First-principles data

compound & space group & functional & remark & electron band mass [m_e] \\
\hline
potassium thiogallate & I$\bar{4}$2d, #122 & r2SCAN & - & 0.40 \\
CdGeI4 & C2/m & rev-vdW-DF2 & doubtful & 0.46 \\